[r2SCAN] amorphous InGaZnO4 of low density (4.75 g/cm³), O atom (bonded to 2 In, 1 Ga and 1 Zn; 2.77 Å from the defect) at an O vacancy holding two H (charge +2; as one H on metal and a hydroxyl; the missing O was bonded to 1 In and 3 Zn; nearest metals Zn at 1.9 Å, In at 1.9 Å, Zn at 2.0 Å, Zn at 3.1 Å and Zn at 3.2 Å) (remark: not checked against measurements; a learned potential made the glass; without the cell's charged background, about 0.2 eV higher per unit of positive charge; with the core hole its sign may differ): initial-state contribution to the O 1s binding energy shift from the average over O atoms in the defect-free film = 0.33 eV, initial-state O 1s core-level binding energy shift relative to the same atom in the defect-free structure = -0.01 eV